Simulation summary

We ran r²SCAN on a (110) slab of tetragonal Ta4CoAl (P4/mcc) (8.8-Å-thick slab) and found that its average distance from each atom to its closest neighbor is 2.525 Å, its film thickness (nucleus to nucleus) is 7.734 Å and its minimum nearest-neighbour distance is 2.445 Å.
We ran GGA-PBEsol on a (010) slab of orthorhombic TlCdBr3 (Pnma) (6.1-Å-thick slab) and found that its average distance from each atom to its closest neighbor is 2.696 Å, its film thickness (nucleus to nucleus) is 6.734 Å and its minimum nearest-neighbour distance is 2.513 Å.
We ran GGA-PBEsol on a thin (10-10)-oriented layer of Hf2Ni4ZnIn (thickness of about 7 Å, with substitution of the outermost Ni by Pd) and found that its average distance from each atom to its closest neighbor is 2.512 Å, its distance between the outermost atomic planes is 7.760 Å and its d_NN between a substituted site and the rest of the film is 2.529 Å.
We ran r²SCAN on the (11-20) surface of Ca2TeCl2 (P-3m1) (9.0 Å film) and found that its average distance from each atom to its closest neighbor is 2.790 Å, its film thickness (nucleus to nucleus) is 7.007 Å and its minimum nearest-neighbour distance is 2.646 Å.
When a thin (101)-oriented layer of LaSc5Zn4 (film thickness ~10 Å, plane indexed on the ordered lattice, Mg replacing the outermost Sc atoms) is calculated with GGA-PBEsol, the average distance from each atom to its closest neighbor is 2.856 Å, the distance between the outermost atomic planes is 8.742 Å and the d_NN between a substituted site and the rest of the film is 2.804 Å.
When a (010) slab of monoclinic Sr3Cd2P4 (C2/m) (6.4-Å-thick slab) is calculated with r²SCAN, the average distance from each atom to its closest neighbor is 2.623 Å and the film thickness (nucleus to nucleus) is 5.006 Å.
When the (10-10) surface of MgPdF6 (R-3) (7.2 Å film) is calculated with r²SCAN, the average distance from each atom to its closest neighbor is 1.885 Å, the film thickness (nucleus to nucleus) is 7.396 Å and the minimum nearest-neighbour distance is 1.830 Å.
When a (110) slab of cubic CuSnSb (F-43m) (11.4-Å-thick slab) is calculated with r²SCAN, the average distance from each atom to its closest neighbor is 2.698 Å, the film thickness (nucleus to nucleus) is 9.364 Å and the minimum nearest-neighbour distance is 2.593 Å.
We ran GGA-PBEsol on a thin (100)-oriented layer of CrP2 (thickness of about 7 Å, with substitution of the outermost Cr by Mo) and found that its average distance from each atom to its closest neighbor is 2.342 Å, its distance between the outermost atomic planes is 5.571 Å and its d_NN between a substituted site and the rest of the film is 2.381 Å.
When a (11-20) slab of hexagonal Sr3InO (P6_3/mmc) (10.9-Å-thick slab) is calculated with r²SCAN, the average distance from each atom to its closest neighbor is 2.735 Å, the film thickness (nucleus to nucleus) is 10.76 Å and the minimum nearest-neighbour distance is 2.503 Å.
When a thin (100)-oriented layer of InBiS2 (film thickness ~12 Å, plane indexed on the ordered lattice, O replacing the outermost S atoms) is calculated with GGA-PBEsol, the average distance from each atom to its closest neighbor is 2.435 Å, the distance between the outermost atomic planes is 9.495 Å and the d_NN between a substituted site and the rest of the film is 2.162 Å.
We ran r²SCAN on the (010) surface of Ni4GeSi3 (Pmn21) (10.4 Å film) and found that its average distance from each atom to its closest neighbor is 2.262 Å, its film thickness (nucleus to nucleus) is 9.482 Å and its minimum nearest-neighbour distance is 2.223 Å.
When a (010) slab of orthorhombic Zr4TiZn (Cmmm) (12.9-Å-thick slab) is calculated with r²SCAN, the average distance from each atom to its closest neighbor is 2.945 Å, the film thickness (nucleus to nucleus) is 10.45 Å and the minimum nearest-neighbour distance is 2.891 Å.
When a (101) slab of tetragonal Nb4WSi3 (I4/mcm) (11.2-Å-thick slab) is calculated with r²SCAN, the average distance from each atom to its closest neighbor is 2.588 Å, the film thickness (nucleus to nucleus) is 9.986 Å and the minimum nearest-neighbour distance is 2.528 Å.
We ran HSE on a (100) slab of tetragonal BaAl2S4 (P4/nbm) (15.3-Å-thick slab) and found that its average distance from each atom to its closest neighbor is 2.396 Å, its film thickness (nucleus to nucleus) is 14.10 Å and its minimum nearest-neighbour distance is 2.242 Å.
When a thin (100)-oriented layer of TaWMo (thickness of about 13 Å, with substitution of the outermost Mo by Ti) is calculated with GGA-PBEsol, the average distance from each atom to its closest neighbor is 2.681 Å, the distance between the outermost atomic planes is 11.17 Å and the d_NN between a substituted site and the rest of the film is 2.662 Å.